When Nb incorporated on the In sublattice in GaInZnO$_{4}$ [R3m] (ordered structure, +2 charge state) is calculated with PBEsol (partly with r2SCAN force constants) + T-matrix (remark: not checked against measurements; the defect's scattering is probably a little low; a weak resonance can come from the cell's size; the change in the bonds probably reaches beyond the atoms calculated; the real, disordered material conducts heat much less well), the ν$_{res}$ for phonon scattering is 1.9 THz. When an adlayer of atomic Ru on Ru(10-11) (0.93 nm² cell) is calculated with RPBE//rev-vdW-DF2 (remark: not checked against measurements; lies above a mixture of thinner and denser layers in rev-vdW-DF2), the average formation energy per adsorbate at a coverage of 4.3 nm⁻², relative to bulk Ru is 0.51 eV, the average formation energy per adsorbate at a coverage of 7.6 nm⁻², relative to bulk Ru is 0.44 eV, the average formation energy per adsorbate at a coverage of 9.7 nm⁻², relative to bulk Ru is 0.26 eV and the average formation energy per adsorbate at a coverage of 11.9 nm⁻², relative to bulk Ru is 0.16 eV. When one impact of a neutral 25 eV He atom on clean (100)-oriented tungsten surface (incident along the normal, on a line that passes 0.35 Å from W 1.5 Å below the top and 1.87 Å from W 3.1 Å below the top, slab at 0 K, depths below the host's highest atom, negative above it) is calculated with r2SCAN molecular dynamics (remark: one trajectory, not a mean), the nearest-neighbor distance d$_{NN}$ of the projectile at 0.4 fs is 3.50 Å, the nearest-neighbor distance d$_{NN}$ of the projectile at 2.3 fs is 3.01 Å, the nearest-neighbor distance d$_{NN}$ of the projectile at 4.1 fs is 2.59 Å, the nearest-neighbor distance d$_{NN}$ of the projectile at 6.1 fs is 2.28 Å, the nearest-neighbor distance d$_{NN}$ of the projectile at 8.1 fs is 1.71 Å and the nearest-neighbor distance d$_{NN}$ of the projectile at 10.2 fs is 1.12 Å. When tricarbonyl(trimethylenemethane)ruthenium adsorbed on a full inhibitor layer of (dimethylamino)trimethylsilane (bound by SiMe3(NMe2) + H* → SiC3H9* + C2H7N; 2.7 per nm²), less one molecule per cell, on amorphous Al$_{2}$O$_{3}$ with 7.2 OH per 100 Å² of surface (in-plane cell area 1.11 nm²) is calculated with HSE06-D3(BJ)//r2SCAN+rVV10 (remark: not checked against measurements; one patch of a glass that a learned potential made; the slab has a lower form), the energy change on adsorption of the intact molecule (negative if bound) is -0.82 eV. We ran ωB97M-V//ωB97X-D3(BJ) on gaseous MoCp2F (name: bis(cyclopentadienyl)fluoromolybdenum) (remark: spin-contaminated) and found that its cation energy change on optimisation from the neutral molecule's geometry is -0.21 eV. We ran LC-ωPBE-D3(BJ)/SMD//B3LYP-D4 on oxidation by aqueous HO$_{2}$⁻ of the Si–H bond in silicon modeled as a SiH(SiH$_{3}$)$_{2}$–H cluster (extra explicit H2O: 3, etchant: 1 mol/L, reaction type: multistep oxidation) (remark: this method missed its lab check) and found that its free energy of activation ΔG$_{act}$ (25 °C, max. rise from reactants or any prior minimum) is 107.8 kJ/mol and its log10 of the Eyring rate constant per bond (s⁻¹) at 25 °C and 1 M etchant is -6.1. We ran HISS on H_i at the Si$_{3}$N$_{4}$/GaN interface for both polarities of GaN (5.4 Å into the GaN from interface 2, the N face, (000-1), of GaN against Si3N4, bonded to 1 Ga + 1 N at charge +1, bonded to 3 Ga at charge -1) (remark: one site in one model; one charge is only metastable; the H stays a proton, with its electrons on the stack's own atoms; the same calculation in HSE06 missed its lab check) and found that its E$_{t}$ − E$_{v}$ (+1/0), GaN is 4.08 eV. When F on O's site in amorphous In-Ga-Zn oxide (In:Ga:Zn = 1:3:2) (at an O site originally bonded to Ga at 1.85 Å, In at 2.06 Å, In at 2.12 Å, Zn at 2.47 Å) is calculated with DFT-r2SCAN (remark: a learned potential made the glass; not checked against measurements; one site in one model; the ion has left its site, so it's more like an interstitial near a neutral vacancy), the (+1/-1) level's depth below the conduction band minimum is -0.67 eV. We ran HSE06-D3(BJ)//r2SCAN+rVV10 on the reaction Si-H* + ZrCl4 → Si-ZrCl3* + HCl (ligand exchange on a hydrogen-ended surface) on Si(111), with one H on each top Si atom (1.15 nm² cell) (remark: not checked against measurements) and found that its activation energy from the adsorbed state is 1.90 eV, its transition-state energy relative to the separated reactants is 1.31 eV, its reverse activation barrier E$_{a}$,r with respect to the adsorbed products is 0.36 eV and its overall activation energy (maximum energy increase from any state to any later state, including desorption) is 1.90 eV. We ran r2SCAN-D4/SMD//B3LYP-D4 with no outer waters and a literature proton hydration energy on the cathodic half-reaction converting [Co(C$_{3}$H$_{2}$O$_{4}$)(H$_{2}$O)$_{4}$]⁺ to neutral [Co(C$_{3}$H$_{2}$O$_{4}$)(H$_{2}$O)$_{4}$] in aqueous media (ligand, in any protonation state: malonate) (remark: the same calculation in ωB97M-V/SMD missed its lab check; the method's mean absolute error on like measurements is 0.26 V) and found that its standard reduction potential on the SHE scale is 0.91 V. When the reaction Ti(N(CH3)2)2(NH3)Cl2* → Ti(N(CH3)2)2(HCl)(NH2)Cl* on N/Ti-terminated TiN(100) is calculated with harmonic transition-state theory on optB88-vdW//rev-vdW-DF2 (remark: the same calculation in rev-vdW-DF2 missed its lab check on barriers; probably too high; no saddle, and the path may rise further), the log10(k$_{f}$/s⁻¹) at 200 °C is -16.1, the log10(k$_{f}$/s⁻¹) at 300 °C is -10.7, the log10(k$_{f}$/s⁻¹) at 400 °C is -6.9 and the log₁₀ of the backward rate constant k$_{b}$ (s⁻¹) at 300 °C is 0.7. When I4/mmm Pt2Si(112) with 14.6 O atoms per nm², deposited at random and annealed (configurational average (2 samples), supercell area A = 137 Å²) is calculated with r2SCAN + Boltzmann transport (remark: this method missed its lab check on pure metals), the 1 - p (0 for a specular surface) is 0.873, the resistivity size-effect coefficient per surface, Δρ × t, thick-film limit, average over current directions is 26.19 μΩ cm nm, the dρ/d(1/t) per surface in the thick-film limit, J ∥ [11$\bar{1}$] is 23.97 μΩ cm nm and the dρ/d(1/t) per surface in the thick-film limit, J ∥ [1$\bar{1}$0] is 28.32 μΩ cm nm. When a Zn atom (bonded to 4 O; 2.89 Å from the defect) at interstitial H (charge +1; as a hydroxyl; nearest metals Zn at 2.5 Å, Zn at 2.6 Å, In at 2.8 Å, Zn at 2.9 Å and Zn at 3.0 Å) in non-crystalline In–Ga–Zn oxide with [In]:[Ga]:[Zn] = 2:1:2 is calculated with LAK on r2SCAN geometries (remark: such values missed their lab check; a learned potential made the glass), the C_Q(⁶⁷Zn) is 25.3 MHz. We ran r2SCAN + SOC + Boltzmann transport with a constant mean free path on Au$_{3}$Ca$_{5}$ [I4/mcm] (r2SCAN-optimized geometry) (remark: the same calculation in r2SCAN missed its lab check) and found that its Hall carrier density at 295 K from the absolute value of the average Hall coefficient is 1.32 ×10²² cm⁻³ and its 295 K Hall mobility per nm of MFP is 1.50 cm²/Vs. We ran ωB97X-D3(BJ) on gaseous SbCl2(SH)⁺ (doublet, cation of: dichloro(sulfanyl)antimony) and found that its highest chlorine atomic spin population (Hirshfeld) is 0.23 and its Hirshfeld spin population on the sulfanyl ligand is 0.77. We ran DFT-PBEsol on C migration by the interstitial mechanism in wurtzite BeO [P63mc] (path: the lowest for long-range travel, charge -2) (remark: a rival form or path lies close; not checked against measurements) and found that its migration volume (positive if pressure raises the barrier) is 0.9 Å³, its biaxial strain sensitivity of the activation energy for migration, (001) plane, tension positive is 27 meV/%, its minimum strain derivative of the migration barrier over orientations, uniaxial stress along [100] (tensile strain positive) is -66 meV/% and its largest (most positive) strain coefficient of the migration energy among orientations, under uniaxial tension along [100] is 124 meV/%. We ran r2SCAN+rVV10//rev-vdW-DF2 on (CH$_{3}$)$_{3}$CNH(ads) → (CH$_{3}$)$_{3}$CN(ads) + H(ads) on the Mo(110) surface (remark: not checked against measurements) and found that its reaction energy relative to isolated adsorbed species, without coadsorbate interactions is -1.22 eV. When the Ge–H bond-breaking reaction between the HF$_{2}$⁻ anion and the Ge model cluster GeH(GeH$_{3}$)$_{2}$-H with water as solvent (3 additional explicit water molecules, 1 M etchant, direct pathway without adduct formation) is calculated with PBE0-D3(BJ)/SMD//B3LYP-D4 (remark: this method missed its lab check; the change with temperature is unreliable; ωB97M-V's barriers for Ge and SiGe are far above those from measured etch rates), the log10 of the Eyring rate constant per bond (s⁻¹) at 80 °C and 1 M etchant is -8.5. We ran DFT-r2SCAN on a-HfO$_{2}$/a-SiO$_{2}$ interface with a nearby oxygen vacancy (at a depth of 3.1 Å in amorphous SiO$_{2}$ from interface 1, 2-fold coordinated by Si, E$_{F}$ = E$_{VBM}$ of a-HfO$_{2}$, relative to molecular O$_{2}$) (remark: one site in one model; not checked against measurements) and found that its formation energy of the +2 charge state is 2.38 eV, its formation energy of the +1 charge state is 4.72 eV, its formation energy of the 0 charge state is 6.18 eV, its formation energy of the -1 charge state is 10.33 eV and its formation energy of the -2 charge state is 15.11 eV. When the reaction CH3Cl* → CH3* + Cl* on Si-terminated IrSi(011) (axes b < a < c) is calculated with harmonic transition-state theory on r2SCAN+rVV10//rev-vdW-DF2 (remark: the same calculation in rev-vdW-DF2 missed its lab check on barriers), the log10(k$_{f}$/s⁻¹) at 200 °C is 5.1, the log10(k$_{f}$/s⁻¹) at 300 °C is 6.3, the log10(k$_{f}$/s⁻¹) at 400 °C is 7.3, the log10 of the reverse reaction rate per site in s⁻¹ at unit coverages and 300 °C is -12.9 and the log10 of the reactive sticking probability at 300 °C is -3.6. When the reaction N-H* + MoCl5 → N-MoCl4* + HCl on amorphous Si$_{3}$N$_{4}$ with 4.3×10¹⁴ cm⁻² NH$_{2}$ and 4.3×10¹⁴ cm⁻² NH (in-plane cell area 1.16 nm²) is calculated with rev-vdW-DF2//r2SCAN+rVV10 (remark: r2SCAN+rVV10 missed its lab check on barriers; its edge-sharing tetrahedra may be unusually reactive; one patch of a glass that a learned potential made; the slab has a lower form), the transition-state energy relative to the separated reactants is -0.84 eV. We ran r2SCAN+rVV10 on a surface Au atom (bonded to 12 Au; 2.4 Å below the surface's top heavy atom; one of 16 alike) of bare Au(111) (remark: the real surface's full reconstruction is left out) and found that its shortest Au–Au bond length is 2.88 Å and its longest Au–Au bond is 2.92 Å. We ran transition-state theory on rev-vdW-DF2//r2SCAN+rVV10 on the reaction C5H9O2* + H2O → tBuCOOH + OH* at a full inhibitor layer of pivalic acid (bound by tBuCOOH + OH* → C5H9O2* + H2O; 2.8 per nm²) on amorphous SiO$_{2}$ with 4.1 OH per 100 Å² of surface (in-plane cell area 1.45 nm², pressure of the gas 10 Pa) (remark: r2SCAN+rVV10 missed its lab check on layers' densities and losses; one patch of a glass that a learned potential made; the slab has a lower form) and found that its E$_{a}$ for desorption of the gaseous product (Arrhenius, 250 °C) is 0.52 eV and its common logarithm of k$_{des}$ in s⁻¹ for the volatile product at 250 °C is 11.7. We ran PBEsol on r2SCAN geometries on Ti substituted at the Ta position in non-crystalline TaN (mean value over the sites sampled) (remark: not checked against measurements; a learned potential made the glass) and found that its substitutional energy with respect to bulk titanium and bulk tantalum is -1.08 eV.